Simulation summary

V2Mn3CoSi2(11-20) surface (R3m), film thickness 9.9 Å
functional: r2SCAN meta-GGA
remark: doubtful
electronic density of states near the Fermi level (within about 0.2 eV): 0.405 states/eV per atom
spin polarization near the Fermi level: -57.22 %
maximum atom-resolved spin moment: 3.442 μ_B

Sc3TiN4 (Pm-3m)
functional: DFT-LDA
electronic density of states near the Fermi level (within about 0.4 eV): 0.175 states/eV per atom

TiS (P63/mmc), substitutional Cu impurity at the Ti site, sublattice concentration 1/18
functional: HISS
electronic density of states near the Fermi level (within about 0.4 eV): 0.460 states/eV per atom

Zr2TiNb2N5 (I4mm), substitutional O impurity at the N site (next to 2 Nb and 4 Zr), sublattice concentration 1/25
functional: r2SCAN meta-GGA
cell length a: 3.163 Å
length of lattice vector c: 22.23 Å
mean dopant–neighbour distance over the 6 closest atoms: 2.322 Å
lattice volume change on a per-atom basis: 0.416 %

MoSi7C8 (P3m1), substitutional Ge impurity at the Si site (site 3 of 7), doped with 4.76% germanium
functional: DFT (PBEsol)
remark: doubtful: the cells may differ in a second way, such as a distortion that only some of them made, so their differences needn't come from the stated change
electronic density of states near the Fermi level (within about 0.4 eV): 0.117 states/eV per atom

CaYO4 (Cm), substitutional P impurity at the O site (site 2 of 4), doped with 6.25% phosphorus
functional: r2SCAN meta-GGA
electronic density of states near the Fermi level (within about 0.4 eV): 0.486 states/eV per atom

Fe3Pt (Pm-3n), neutral Fe-on-Pt antisite, 32-atom cell
functional: DFT-LDA
electronic density of states near the Fermi level (within about 0.4 eV): 0.976 states/eV per atom
spin polarization near the Fermi level: -39.91 %
net spin magnetisation per cell: 69.61 μ_B
maximum atom-resolved spin moment: 2.674 μ_B

Ta3WS6Te2 (P1), substitutional P impurity at the S site (next to 2 Ta and 1 W), sublattice concentration 1/24
functional: r2SCAN+D3(BJ)
remark: doubtful: it includes the strain energy of another functional's geometry
substitution energy: 2.17 eV